DFT results

Calculations on a polar-face SiO2/4H-SiC structure with one C atom near the interface replaced by Si (3.8 Å from the SiO2/4H-SiC(0001) interface (Si face, interface 1), on the SiC side, site bonded to 4 Si) with HSE (remark: one site in one model; this method missed its lab check) yield a vertical +1 → 0 trap level referenced to the VBM of 4H-SiC of 0.64 eV, a Franck-Condon relaxation energy in charge state 0 after the vertical transition from +1 of 0.39 eV, a vertical 0 → +1 trap level referenced to the VBM of 4H-SiC of -0.05 eV, a Franck-Condon relaxation energy in charge state +1 after the vertical transition from 0 of 0.30 eV and a ΔQ (+1/0) of 0.9 amu^½ Å.